Computed values

We ran transition-state theory on rev-vdW-DF2//r2SCAN+rVV10 on the etch step (*C)3SiH + CF3(g) → (*C)3Si• + CHF3(g) (CF3• taking H) on 4H-SiC(0001) slab whose top-layer Si atoms are each capped with a single H (0.98 nm² cell) (remark: r2SCAN+rVV10 missed its lab check on barriers; on the hexagonally stacked one of this polytype's two terraces; semilocal DFT tends to lower or remove radicals' barriers) and found that its log10 reaction rate (s⁻¹ per free site, from gas, 1 Torr, 250 °C) is 3.9 and its log10 reaction rate (s⁻¹ per free site, from gas, 1 Torr, 600 °C) is 3.6.
When the etch step (*Si)2(*SiH)Si(OH) + HBr(g) → (*Si)2SiBr(OH) + *SiH2 (HBr breaking the Si-Si dimer bond) on one-OH-one-H-per-dimer Si(100)-(2×1) with all OH on the same side of the row (1.18 nm² cell) is calculated with transition-state theory on HSE06-D3(BJ)//r2SCAN+rVV10 (remark: r2SCAN+rVV10 missed its lab check on barriers), the log10 of the rate per empty site in s⁻¹ for gas-phase reactant at 1 Torr crossing the barrier at 25 °C is -7.3, the log10 of the rate per empty site in s⁻¹ for gas-phase reactant at 1 Torr crossing the barrier at 250 °C is -3.1, the log10 of the rate per empty site in s⁻¹ for gas-phase reactant at 1 Torr crossing the barrier at 600 °C is -0.7, the log10 of the rate constant (s⁻¹) from the adsorbed state at 25 °C is -5.1, the log10 of the rate constant (s⁻¹) from the adsorbed state at 250 °C is 2.7 and the log10 of the rate constant (s⁻¹) from the adsorbed state at 600 °C is 6.9.
When the reaction O-MoCl4* + GeH4 → O-MoHCl3* + GeH3Cl (ligand swap with a co-reactant; following O-H* + MoCl5 → O-MoCl4* + HCl; the grafted Mo is bonded to one O of the surface) on α-cristobalite SiO2(101) with 4.9 single silanols per nm² (1.63 nm² cell) is calculated with transition-state theory on HSE06-D3(BJ)//r2SCAN+rVV10 with a ωB97M-V cluster correction (remark: not checked against measurements), the base-10 logarithm of the per-site rate (s⁻¹, per free site) of barrier crossing from the gas at 1 Torr and 100 °C is -6.7, the base-10 logarithm of the per-site rate (s⁻¹, per free site) of barrier crossing from the gas at 1 Torr and 200 °C is -4.8, the base-10 logarithm of the per-site rate (s⁻¹, per free site) of barrier crossing from the gas at 1 Torr and 300 °C is -3.6, the base-10 logarithm of the per-site rate (s⁻¹, per free site) of barrier crossing from the gas at 1 Torr and 400 °C is -2.7, the log10 of the rate constant in s⁻¹ from the adsorbed state at 100 °C is 1.6 and the log10 of the rate constant in s⁻¹ from the adsorbed state at 200 °C is 3.8.
We ran transition-state theory on HSE06-D3(BJ)//r2SCAN+rVV10 with a ωB97M-V cluster correction on the reaction SnH4(g) → SnH3* + H* (dissociative adsorption) at two bonded surface atoms (bare Ge and bare Ge) on otherwise H-covered Ge(110) (1.36 nm² cell) (remark: r2SCAN+rVV10 missed its lab check on barriers) and found that its base-10 logarithm of the per-site rate (s⁻¹, per free site) of barrier crossing from the gas at 1 Torr and 300 °C is 2.5, its base-10 logarithm of the per-site rate (s⁻¹, per free site) of barrier crossing from the gas at 1 Torr and 400 °C is 2.5, its base-10 logarithm of the per-site rate (s⁻¹, per free site) of barrier crossing from the gas at 1 Torr and 500 °C is 2.5, its log10 of the rate constant in s⁻¹ from the adsorbed state at 300 °C is 8.2, its log10 of the rate constant in s⁻¹ from the adsorbed state at 400 °C is 8.8 and its log10 of the rate constant in s⁻¹ from the adsorbed state at 500 °C is 9.2.